Within r²SCAN, Cs2F6Si [#225] is found to have a calculated density of 3.86 g/cc, a ΔE vs. competing phases of -87 meV per atom and a cohesive energy per atom of 4.69 eV/atom. antifluorite Na2O was studied in r²SCAN, where its calculated density equals 2.50 g/cc, its ΔE vs. competing phases equals -391 meV per atom and its cohesive energy per atom equals 3.03 eV/atom. Experimentally, it has a density of 2.36 g/cm³ and a cohesive energy of 210.3 kcal/mol (experimental atomization energy per formula unit).